compound  case  functional  remark  result
Si(100)-(2×1):H with H–Si–Si–H dimers  surface Si atom (bonded to H and 2 Si; level with the adsorbate-free surface's top heavy atom) beside adsorbed atomic Cl, coverage 0.85 per nm²  HSE06 ΔSCF on r2SCAN+rVV10 geometries  its lab check passed, but had no case like this; a bond of the surface opens  binding energy Eb of the silicon 2p3/2 level with respect to the vacuum level of the surface without adsorbates (calibrated to one measured line) 104.09 eV; silicon 2p3/2 core-electron binding energy shift (ΔCEBE) from the same level in the substrate 0.18 eV
OH-terminated amorphous SiO2 (4.1 OH nm⁻²)  Si atom (in a molecule with no bond to the surface; bonded to 4 I) of intact adsorbed SiI4, coverage 0.69 per nm²  r2SCAN ΔSCF on r2SCAN+rVV10 geometries  its lab check passed, but had no case like this; one small patch, and a learned potential made the glass; the surface is metastable, as it has a lower form  binding energy Eb of the silicon 2p3/2 level with respect to the vacuum level of the surface without adsorbates (calibrated to one measured line) 108.09 eV; silicon 2p3/2 core-electron binding energy shift (ΔCEBE) from the same level in the substrate -0.77 eV; Si 2p3/2 initial-state shift vs. the substrate line 0.69 eV; core-hole screening contribution to the Si 2p3/2 BE shift relative to the substrate signal -1.46 eV
clean p(2×2)-reconstructed Si0.5Ge0.5(100) surface with asymmetric dimers  surface Si atom (bonded to Si and 2 Ge, and to C of the adsorbate; 0.4 Å below the adsorbate-free surface's top heavy atom) beside reacted AlMe2Cl (split into CH3AlCl (on Ge and Si) and CH3 (on Si)), coverage 0.82 per nm²  HSE06 ΔSCF on r2SCAN+rVV10 geometries  its lab check passed, but had no case like this; one random arrangement of the alloy; other products may be lower  binding energy Eb of the silicon 2p3/2 level with respect to the vacuum level of the surface without adsorbates (calibrated to one measured line) 104.46 eV; silicon 2p3/2 core-electron binding energy shift (ΔCEBE) from the same level in the substrate 0.24 eV
hydroxylated monoclinic HfO2(-111), with 2.3 terminal OH and 2.3 bridging OH per nm²  Si atom (in C3H9Si; bonded to 3 C, and to O of the surface) of reacted SiMe3F (split into C3H9Si (on O) and F (on Hf)), coverage 0.76 per nm²  HSE06 ΔSCF on r2SCAN+rVV10 geometries  its lab check passed, but had no case like this; other products may be lower  binding energy Eb of the silicon 2p3/2 level with respect to the vacuum level of the surface without adsorbates (calibrated to one measured line) 106.50 eV
bare C54-TiSi2(001)  surface Si atom (bonded to 2 Si and 4 Ti, and to Si of the adsorbate; 0.1 Å below the adsorbate-free surface's top heavy atom; one of 2 alike) beside reacted SiI4 (split into Si (on Si and Ti) and 4 × I (on Ti)), coverage 0.64 per nm²  RPBE ΔSCF on r2SCAN+rVV10 geometries  its lab check passed, but had no case like this; the thin slab distorts; the surface is metastable, as it has a lower form; other products may be lower  Si 2p3/2 binding energy (referenced to the Fermi level, calibrated to one measured line) 99.16 eV; silicon 2p3/2 core-electron binding energy shift (ΔCEBE) from the same level in the substrate 0.08 eV
bare TiN(100) surface  Si atom (in H2ISi; bonded to 2 H and I, and to Ti of the surface) of the adsorbed product of the step SiH2I2 → SiH2I* + I*, coverage 0.86 per nm²  r2SCAN ΔSCF on r2SCAN+rVV10 geometries  its lab check passed, but had no case like this; the program warned about the relaxation's electronic state; the product may have lower forms  Si 2p3/2 binding energy (referenced to the Fermi level, calibrated to one measured line) 100.17 eV
bare Cu(100) surface  Si atom (bonded to 4 H, and to 2 Cu of the surface) of intact adsorbed SiH4, coverage 0.99 per nm²  PBEsol ΔSCF on r2SCAN+rVV10 geometries  its lab check passed, but had no case like this; at best metastable, as a reacted form is lower  Si 2p3/2 binding energy (referenced to the Fermi level, calibrated to one measured line) 100.12 eV
(10-10) surface of AlN with one OH group bound to each outermost aluminum atom and one hydrogen atom to each outermost nitrogen atom  Si atom (bonded to 2 H and 2 Cl, and to O of the surface) of intact adsorbed SiH2Cl2, coverage 1.08 per nm²  HSE06 ΔSCF on r2SCAN+rVV10 geometries  its lab check passed, but had no case like this; the surface is metastable, as it has a lower form  binding energy Eb of the silicon 2p3/2 level with respect to the vacuum level of the surface without adsorbates (calibrated to one measured line) 106.96 eV
(0001) surface of β-Si3N4 with OH and NH coverages of 6.0 and 6.0 nm⁻²  Si atom (bonded to 3 Cl and Si, and to O of the surface) of intact adsorbed Si2Cl6, coverage 0.67 per nm²  PBEsol ΔSCF on r2SCAN+rVV10 geometries  its lab check passed, but had no case like this; the surface is metastable, as it has a lower form; partly dissociated, with a bond stretched by over 18%; a bond of the surface opens  binding energy Eb of the silicon 2p3/2 level with respect to the vacuum level of the surface without adsorbates (calibrated to one measured line) 108.04 eV; silicon 2p3/2 core-electron binding energy shift (ΔCEBE) from the same level in the substrate 1.11 eV
bare GaN(10-10) surface  Si atom (in H7NSi3; bonded to 2 H and N, and to N of the surface; one of 2 alike) of reacted trisilylamine (split into H7NSi3 (on N) and 2 × H (on Ga)), coverage 1.01 per nm²  HSE06 ΔSCF on r2SCAN+rVV10 geometries  its lab check passed, but had no case like this; other products may be lower  binding energy Eb of the silicon 2p3/2 level with respect to the vacuum level of the surface without adsorbates (calibrated to one measured line) 106.57 eV
clean (010) face of orthorhombic NiSi (Pnma, shortest axis b)  surface Si atom (bonded to 4 Ni and Si, and to N of the adsorbate; 0.2 Å above the adsorbate-free surface's top heavy atom; one of 2 alike) beside intact adsorbed Zr(NEtMe)4, coverage 0.44 per nm²  PBEsol ΔSCF on r2SCAN+rVV10 geometries  its lab check passed, but had no case like this; the thin slab distorts; the surface is metastable, as it has a lower form; partly dissociated, with a bond stretched by over 18%  Si 2p3/2 binding energy (referenced to the Fermi level, calibrated to one measured line) 99.87 eV; silicon 2p3/2 core-electron binding energy shift (ΔCEBE) from the same level in the substrate 0.11 eV
OH-terminated m-ZrO2(-111) (4.5 bridging OH nm⁻²)  Si atom (bonded to 3 O and C, and to O of the surface) of intact adsorbed Si(nPr)(OMe)3, coverage 0.75 per nm²  HSE06 ΔSCF on r2SCAN+rVV10 geometries  its lab check passed, but had no case like this; a bond of the surface opens  binding energy Eb of the silicon 2p3/2 level with respect to the vacuum level of the surface without adsorbates (calibrated to one measured line) 107.35 eV